DFT results

According to r2SCAN+rVV10, an isolated Ti adatom on Mo(110) under 1.5% biaxial compressive strain has a distance to the nearest Mo atom (at its lowest site) of 2.53 Å, a height above the clean surface's outermost atom (at its lowest site) of 1.99 Å, a Bader charge (at its lowest site) of 0.77 e and a magnitude of its Hirshfeld spin moment (at its lowest site) of 1.17 μB.